the CpMo(CO)2(allyl)/O3 thermal ALD process for Mo on Mo(321) (doses: 10 Pa for 2 s then 100 Pa for 10 s, with 5 s purges) was studied in a mean-field microkinetic model on r2SCAN+rVV10//rev-vdW-DF2 (worse than guessing on published processes) (remark: this model missed its lab check; every site acts as a step edge in the model; the precursor already loosens a ligand as it lands; the model has no sink for the precursor's carbon, so any that stays limits growth; saturation is unsure, as dense layers rebuild the surface; self-limited growth), where its net Mo growth per cycle (400 °C) equals 2.5 atoms/nm².